Calculated properties

amorphous Fe62B19Co19 by r2SCAN (remark: a learned potential made the glass; this method failed its lab check) -> phonon thermal conductivity at 300 K 0.93 W/m·K
amorphous Fe50Ni33P17 by r2SCAN (remark: a learned potential made the glass; this method failed its lab check) -> phonon thermal conductivity at 300 K 0.87 W/m·K
amorphous Fe69Si15B11W5 by r2SCAN (remark: a learned potential made the glass; this method failed its lab check) -> phonon thermal conductivity at 300 K 0.79 W/m·K
Co0.42Fe0.39B0.19 glass by r2SCAN (remark: a learned potential made the glass; this method failed its lab check) -> phonon thermal conductivity at 300 K 0.95 W/m·K
Co0.6Zr0.15B0.05P0.2 glass by r2SCAN (remark: a learned potential made the glass; this method failed its lab check) -> phonon thermal conductivity at 300 K 0.70 W/m·K
amorphous Fe71W15B14 by r2SCAN (remark: a learned potential made the glass; this method failed its lab check) -> phonon thermal conductivity at 300 K 0.65 W/m·K
amorphous Co53Fe27Zr14Si6 by r2SCAN (remark: a learned potential made the glass; some cells are partly ordered; this method failed its lab check) -> phonon thermal conductivity at 300 K 0.79 W/m·K
Co0.82P0.18 glass by r2SCAN (remark: a learned potential made the glass; this method failed its lab check) -> phonon thermal conductivity at 300 K 0.90 W/m·K
Co0.87B0.13 glass by r2SCAN (remark: a learned potential made the glass; this method failed its lab check) -> phonon thermal conductivity at 300 K 0.98 W/m·K
Fe0.57Co0.1B0.2P0.13 glass by r2SCAN (remark: a learned potential made the glass; this method failed its lab check) -> phonon thermal conductivity at 300 K 0.80 W/m·K
Fe0.72Cr0.06Si0.06B0.16 glass by r2SCAN (remark: a learned potential made the glass; this method failed its lab check) -> phonon thermal conductivity at 300 K 0.93 W/m·K
amorphous Fe68B16Nb16 by r2SCAN (remark: a learned potential made the glass; this method failed its lab check) -> phonon thermal conductivity at 300 K 0.78 W/m·K